DFT results

vdW-DF-cx gives FeIr6Al [P4/mmm] (spins up-up-down) (remark: doubtful) an energy relative to the parallel start of -13.61 meV per Fe atom. SevenNet-0 (machine-learned potential) predicts that intermetallic LaCoNiGa5 [C2/m] has a transverse speed of sound in a polycrystal of 1.690 km/s and an elastic Debye temperature of 220.7 K. PET-OMat-S (machine-learned potential) predicts that InGa3Al2N6 (indium gallium aluminum nitride) [R3] (remark: without LO-TO splitting) has a top optical phonon of 704 cm⁻¹. GGA-PBEsol gives Fe7Cr6 [R-3m] (remark: doubtful) a lattice constant a of 4.495 Å, a lattice constant c of 23.95 Å, a density of 8.357 g/cm³, a mean distance to the nearest neighbour of 2.294 Å, a shortest distance from Fe to its first shell of neighbours of 2.212 Å and a longest distance from Fe to its first shell of neighbours of 2.683 Å. HSE gives intermetallic SrAg3 [Pmmn] a volume of 25.1 Å³ per atom. HSEsol predicts that intermetallic Fe2Ir3 [C2/m] (uud state) (remark: doubtful) has an energy relative to the parallel start of 30.14 meV per Fe atom. PET-MAD-S 1.6 (machine-learned potential) gives Y2P [P4/nmm] an elastic constant C44 of 53.43 GPa, a Poisson's ratio (Hill average) of 0.218, a longitudinal speed of sound in a polycrystal of 5.258 km/s, a transverse speed of sound in a polycrystal of 3.156 km/s and an elastic Debye temperature of 361.7 K. optPBE-vdW predicts that U2W [I4/mmm] has an energy of formation of 0.18 eV per atom. r²SCAN predicts that FeCoPd6 [P4/mmm] (-1.5% biaxial strain in the (001) plane) has a density of states within about 0.2 eV of the Fermi level of 0.694 states/eV per atom, a spin polarisation near the Fermi level of -50.07 %, a largest spin moment on one atom of 3.579 μB, an orbital moment of the most magnetic element of 0.052 μB, an energy relative to the unstrained cell of 4.302 meV/atom and a mean in-plane stress, positive in tension of -3.229 GPa. r²SCAN gives intermetallic Co2Pt2Cu3 [C2/m] a lattice constant a of 11.10 Å, a lattice constant b of 2.672 Å, a lattice constant c of 6.454 Å, a density of 12.99 g/cm³, a mean distance to the nearest neighbour of 2.554 Å and a β of the conventional cell of 111.1 °. r²SCAN predicts that CaNbO3 (calcium niobium oxide) [Pm-3m] (lattice fixed to that of CaVO3) has a density of states within about 0.2 eV of the Fermi level of 0.191 states/eV per atom. r²SCAN predicts that lithium iron(III) oxide [I4_1/amd] (all spins aligned parallel) has a density of states within about 0.4 eV of the Fermi level of 0.142 states/eV per atom, a spin polarisation near the Fermi level of -24.57 % and a largest spin moment on one atom of 4.141 μB. Experiment gives LiFeO2 (tetragonal, I41/amd) an ordered moment of 4.5 μB (for Fe, 77 K).